Calculated properties

| Formula | Symmetry | Case | Method | Remark | Result |
|---|---|---|---|---|---|
| molybdenite (MoS$_2$) | P6$_3$/mmc | C$_\text{S}$ center, 2H polytype, at the measured lattice, charge 0, C3v symmetry, local vibrational mode: the 2nd highest of 2 | HSE06 | - | harmonic wavenumber 606 cm-1 |
| dimerized Ge(100) slab (2×1 reconstruction, one terminal H per dimer atom) | - | gain peak (mostly the antisymmetric C-H stretch of CH3 bonded to Si) in the infrared difference spectrum (after less before, reacting groups only, field normal to the surface, 20 cm-1 line width) of the step Ge-H* + SiMe3(NMe2) → Ge-SiMe3* + HNMe2, cell area 1.3 nm² | r2SCAN+rVV10 | the product may have lower forms | harmonic wavenumber 3087 cm-1 |
| Si(100)-(2×1):H,NH$_2$ (one of each per dimer, NH$_2$ at the same end of every dimer in a row) | - | band of the wag of NH2 bonded to Si (mixed with the Si-N stretch of NH2 bonded to Si; 4 modes per cell) at the reacting site before the step N-H* + MoO2Cl2 → N-MoO2Cl* + HCl, cell area 1.2 nm² | r2SCAN+rVV10 | - | harmonic wavenumber (intensity-weighted mean) 532 cm-1; harmonic wavenumber with D in place of H 427 cm-1 |
| AlAs | - | O$_\text{As}$–H$_\text{i}$, charge 0, Cs symmetry, local vibrational mode: the 2nd highest of 10 found about its light atoms, a bend or wag of H across its bonds to Al and Al | RPBE at r2SCAN's lattice | further local modes may be missing | harmonic wavenumber (64-site cell, one k-point) 741 cm-1 |
| clean (0001) surface of ruthenium | - | gain peak (mostly the C-H stretch of CH3 bonded to N; the 2nd highest in wavenumber of 4 such) in the infrared difference spectrum (after less before, reacting groups only, field normal to the surface, 20 cm-1 line width) of the step Hf(NMe2)4 → Hf(NMe2)3* + NMe2*, cell area 1.0 nm² | r2SCAN+rVV10 | such values missed their lab check in r2SCAN+rVV10; the product may have lower forms | harmonic wavenumber 2958 cm-1 |
| hydroxylated α-cristobalite SiO$_2$(101) (single silanols, 4.9 OH/nm²) | - | band of the antisymmetric C-H stretch of CH3 bonded to N (the 3rd highest in wavenumber of 3 such; 2 modes per cell) at the reacting site after the step O-H* + Mo(NtBu)2(NMe2)2 → O-Mo(NtBu)2(NMe2)* + HNMe2, cell area 1.6 nm² | rev-vdW-DF2 | such values missed their lab check in r2SCAN+rVV10; the product may have lower forms | harmonic wavenumber (intensity-weighted mean) 2938 cm-1 |
| 4H-SiC | - | Cl$_\text{C}$–H$_\text{i}$, 4H polytype, charge 0, Cs symmetry, local vibrational mode: the 2nd highest of 3, a bend or wag of H across its bond to Si | RPBE at r2SCAN's lattice | - | harmonic wavenumber 1395 cm-1 |
| OH-terminated α-Al$_2$O$_3$(0001) with 15.3 bridging OH nm⁻² | - | band of the Mo-O stretch of O bonded to Al and Mo (mixed with the bend of OH bonded to Mo; one mode per cell) at the reacting site after the step O-MoF5* + H2O → O-MoF4(OH)* + HF (earlier: MoF6 binds at O-H and loses F as HF), cell area 1.4 nm² | rev-vdW-DF2 | such values missed their lab check in r2SCAN+rVV10; the product may have lower forms | harmonic wavenumber 857 cm-1 |
| hydroxylated (-111) surface of monoclinic HfO$_2$ with 2.3 terminal OH/nm² and 2.3 bridging OH/nm² | - | band of the skeletal bend at W bonded to five F and two O (mixed with the Hf-F stretch of F bonded to Hf and W; the highest in wavenumber of 3 such; one mode per cell) at the reacting site after the step O-H* + WF6 → O-WF5* + HF, cell area 1.3 nm² | r2SCAN+rVV10 | such values missed their lab check in r2SCAN+rVV10; the product may have lower forms | harmonic wavenumber 499 cm-1; harmonic wavenumber with D in place of H 501 cm-1 |
| ordered Hf$_{0.5}$Zr$_{0.5}$O$_2$ | Pc | Si$_\text{Hf}$–V$_\text{Zr}$, polar orthorhombic phase, Hf and Zr in alternate (001) planes, charge -4, C1 symmetry, local vibrational mode: the highest of 4, mainly a stretch of O-Si | HSE06 at r2SCAN's lattice | its lab check passed, but had no case like this | harmonic wavenumber 1061 cm-1 |
| gaseous GaOBr | - | name: bromooxogallium | ωB97X-D3(BJ) | - | harmonic wavenumber (mode 1 of 4 in ascending order) 150 cm-1; harmonic wavenumber (mode 2 of 4 in ascending order) 150 cm-1; harmonic wavenumber (mode 3 of 4 in ascending order) 334 cm-1; harmonic wavenumber (mode 4 of 4 in ascending order) 967 cm-1 |
| gaseous MoH3 | - | name: molybdenum trihydride | ωB97X-D3(BJ) | - | harmonic wavenumber (mode 1 of 6 in ascending order) 420 cm-1; harmonic wavenumber (mode 2 of 6 in ascending order) 612 cm-1; harmonic wavenumber (mode 3 of 6 in ascending order) 613 cm-1; harmonic wavenumber (mode 4 of 6 in ascending order) 1886 cm-1; harmonic wavenumber (mode 5 of 6 in ascending order) 1886 cm-1; harmonic wavenumber (mode 6 of 6 in ascending order) 1935 cm-1 |
| β-Ga2O3 | C2/m | N on O's site next to interstitial H, charge 0, at a 3-fold site of O, Cs symmetry, local vibrational mode: the 2nd highest of 3, a bend or wag of H across its bond to N | r2SCAN | - | harmonic wavenumber 1223 cm-1; harmonic wavenumber (D in place of the defect's H) 904 cm-1; harmonic wavenumber (¹⁵N in place of ¹⁴N at the defect's N) 1222 cm-1 |
| gaseous NbOCl2⁺ | - | singlet, cation of: dichlorooxoniobium | ωB97X-D3(BJ) | - | harmonic wavenumber (mode 1 of 6 in ascending order) 114 cm-1; harmonic wavenumber (mode 2 of 6 in ascending order) 194 cm-1; harmonic wavenumber (mode 3 of 6 in ascending order) 247 cm-1; harmonic wavenumber (mode 4 of 6 in ascending order) 486 cm-1; harmonic wavenumber (mode 5 of 6 in ascending order) 515 cm-1; harmonic wavenumber (mode 6 of 6 in ascending order) 1134 cm-1 |
| β-Si$_3$N$_4$(0001) with NH$_2$ and NH coverages of 6.0 and 6.0 nm⁻² | - | band of the C-H stretch of CH3 bonded to N (the highest in wavenumber of 3 such; one mode per cell) at the reacting site after the step N-H* + SiMe2(NMe2)2 → N-SiMe(NMe2)2* + CH4, cell area 1.5 nm² | r2SCAN+rVV10 | such values missed their lab check in r2SCAN+rVV10; the product may have lower forms | harmonic wavenumber 3131 cm-1; anharmonic wavenumber (Morse estimate) 3007 cm-1; harmonic wavenumber with D in place of H 2312 cm-1 |
| InGaZnO4 | P2/m | Si on Ga's site next to Zn on Ga's site, Ga and Zn ordered in rows, charge 0, C1 symmetry, local vibrational mode: the 3rd highest of 4, mostly of atoms other than the defect's Si | r2SCAN | its lab check passed, but had no case like this | harmonic wavenumber 809 cm-1; harmonic wavenumber (³⁰Si in place of ²⁸Si at the defect's Si) 808 cm-1; harmonic wavenumber (¹⁸O in place of ¹⁶O at an O 1.68 Å from the defect's Si) 800 cm-1 |
| Si$_{0.5}$Ge$_{0.5}$(100)-(2×1):H (one H bonded to each dimer atom) | - | band of the Ge-H stretch of GeH bonded to Ge and two Si (2 modes per cell), cell area 1.2 nm² | r2SCAN+rVV10 | one random arrangement of the alloy | harmonic wavenumber (intensity-weighted mean) 2063 cm-1; anharmonic wavenumber (Morse estimate) 1981 cm-1; harmonic wavenumber with D in place of H 1468 cm-1 |
| gaseous AlHBr2⁺ | - | doublet, cation of: dibromohydridoaluminium | ωB97X-D3(BJ) | - | harmonic wavenumber (mode 1 of 6 in ascending order) 146 cm-1; harmonic wavenumber (mode 2 of 6 in ascending order) 322 cm-1; harmonic wavenumber (mode 3 of 6 in ascending order) 411 cm-1; harmonic wavenumber (mode 4 of 6 in ascending order) 439 cm-1; harmonic wavenumber (mode 5 of 6 in ascending order) 468 cm-1; harmonic wavenumber (mode 6 of 6 in ascending order) 2117 cm-1 |
| wurtzite ZnO | P63mc | interstitial N, charge +1, Cs symmetry, local vibrational mode: the 2nd highest of 2, mostly of atoms other than the defect's N, in a phonon gap | RPBE at r2SCAN's lattice | its lab check passed, but had no case like this | harmonic wavenumber 349 cm-1 |
| zinc-blende InP | F-43m | C on P's site next to S on P's site, charge 0, Cs symmetry, local vibrational mode: the 2nd highest of 3 | PBEsol at r2SCAN's lattice | - | harmonic wavenumber (64-site cell, one k-point) 515 cm-1 |
| gaseous Ni(OH)⁻ | - | triplet, anion of: hydroxonickel | ωB97X-D3(BJ) | a ground state's spin is unsure | harmonic wavenumber (mode 1 of 3 in ascending order) 495 cm-1; harmonic wavenumber (mode 2 of 3 in ascending order) 637 cm-1; harmonic wavenumber (mode 3 of 3 in ascending order) 3835 cm-1 |
| clean Si0.25Ge0.75(001)-2×1 | - | band of the symmetric Si-H stretch of SiH2 bonded to two Si (one mode per cell) at the reacting site after the step Si2H6(g) → Si2H5* + H* (at the two atoms of one dimer (bare Si and bare Si)), cell area 2.5 nm² | r2SCAN+rVV10 | the product may have lower forms | harmonic wavenumber 2175 cm-1; anharmonic wavenumber (Morse estimate) 2098 cm-1; harmonic wavenumber with D in place of H 1556 cm-1 |
| AlN(10-10) surface with each top-layer Al capped by one NH$_2$ and each top-layer N by one H | - | gain peak (mostly the N-C stretch of CH3 bonded to N) in the infrared difference spectrum (after less before, reacting groups only, field normal to the surface, 20 cm-1 line width) of the step N-H* + Hf(NEtMe)4 → N-Hf(NEtMe)3* + HNEtMe, cell area 0.9 nm² | r2SCAN+rVV10 | noisy force constants; the product may have lower forms | harmonic wavenumber 1048 cm-1 |
| gaseous YH3⁻ | - | doublet, anion of: yttrium trihydride | ωB97X-D3(BJ) | - | harmonic wavenumber (mode 1 of 6 in ascending order) 433 cm-1; harmonic wavenumber (mode 2 of 6 in ascending order) 466 cm-1; harmonic wavenumber (mode 3 of 6 in ascending order) 467 cm-1; harmonic wavenumber (mode 4 of 6 in ascending order) 1256 cm-1; harmonic wavenumber (mode 5 of 6 in ascending order) 1259 cm-1; harmonic wavenumber (mode 6 of 6 in ascending order) 1320 cm-1 |
| bixbyite In$_2$O$_3$ | - | N$_\text{O}$–V$_\text{O}$, charge +1, C1 symmetry, local vibrational mode: the only one | HSE06 at r2SCAN's lattice | its lab check passed, but had no case like this | harmonic wavenumber 688 cm-1 |
| HfSiO4 | I41/amd | Si on Hf's site next to a vacancy of O, charge +2, Cs symmetry, local vibrational mode: the highest of 5, mostly of atoms other than the defect's Si, in a phonon gap | r2SCAN | its lab check passed, but had no case like this | harmonic wavenumber 848 cm-1; harmonic wavenumber (96-site cell) 825 cm-1 |
| gaseous IrCl2 | - | name: iridium dichloride | ωB97X-D3(BJ) | - | harmonic wavenumber (mode 1 of 4 in ascending order) 73 cm-1; harmonic wavenumber (mode 2 of 4 in ascending order) 74 cm-1; harmonic wavenumber (mode 3 of 4 in ascending order) 407 cm-1; harmonic wavenumber (mode 4 of 4 in ascending order) 429 cm-1 |